Computed values

- the Ta-terminated rock-salt TaN(111) / bcc Mo(110) junction, listed from the bottom up, matched at 5:6 surface cells, strained by up to 0.7%, each crystal's close-packed rows turned from the last one's by 19°: PBEsol + spin-orbit coupling + Landauer transport (remark: the same calculation in r2SCAN missed its lab check on sharp joins of pure metals; an idealized interface) specific resistance 1.40 fΩ m², mean electron reflection probability (incident from the lower TaN) 70.3 %, mean electron reflection probability (incident from the upper Mo) 60.8 %, Landauer conductance per area 0.4677 ×10¹⁵ S/m²
- interface between bcc molybdenum (110) and fcc iridium (111), energetically best of 3 small realizations, bottom/top, coincidence cell of 14:15 surface cells, strained by ≤ 1.1%, close-packed directions 11° apart, ≈50% of atoms swapped at random between the two planes in contact: r2SCAN + Landauer transport (remark: this method missed its lab check on sharp joins of pure metals; the mixing is imposed, and needn't be stable) specific resistance 1.17 fΩ m², mean electron reflection probability (incident from the lower Mo) 54.0 %, mean electron reflection probability (incident from the upper Ir) 71.6 %, Landauer conductance per area 0.5365 ×10¹⁵ S/m²
- Σ37 (610)[001] symmetric tilt grain boundary in bcc W: PBEsol + spin-orbit coupling + Landauer transport (remark: the same calculation in r2SCAN missed its lab check) specific resistance 0.849 fΩ m², mean electron reflection probability 40.9 %, Landauer conductance per area 0.4817 ×10¹⁵ S/m²
- Cu substituting for Al at the asymmetric 31° grain boundary (-5 -3 4)/(-3 2 1) in θ-CuAl2, lowest-energy of the configurations sampled, 7.25 antisite atoms nm⁻²: PBEsol + Landauer transport (remark: the same calculation in r2SCAN missed its lab check on pure metals' clean boundaries; may depend on the cell's size) specific resistance 1.24 fΩ m², mean electron reflection probability (incident from the (-5 -3 4) grain) 55.6 %, mean electron reflection probability (incident from the (-3 2 1) grain) 54.2 %, Landauer conductance per area 0.4414 ×10¹⁵ S/m²